First-principles data

Formula; Symmetry; Method; Result
NaCeMgBr6; P-31c, #163; r²SCAN+U; "energy offset ΔE to the next same-spin valence band 0.00 eV; energy spacing ΔE between the α- and β-spin valence-band tops 1.21 eV"
ReBr2Cl2; C2/m, #12; r²SCAN+rVV10; energy offset ΔE to the next same-spin valence band 0.00 eV
Na2YPuO4; P2/m, #10; DFT (r2SCAN); energy offset ΔE to the next same-spin valence band 0.00 eV
Cm(OH)2Cl; P21/m; DFT (r2SCAN); energy offset ΔE to the next same-spin valence band 0.06 eV